crystal	space group	functional	theoretical band gap [eV]	experiment
silver metagermanate	P212121	r²SCAN	0.43	Ag2GeO3 (phase not stated): band gap 1.8 eV
BiSnIn	P63/mmc	r²SCAN+rVV10	0.00	-